formula; space group; functional; remark; ΔH_mix relative to Nb3Se12I (P4/mnc) and Ta3Se12I (P4/mnc) [meV per atom]
ordered Ta2.75Nb0.25Se12I; P2, #3; r2SCAN meta-GGA; doubtful: the cells may differ in a second way, such as a distortion that only some of them made, so their differences needn't come from the stated change; -1.508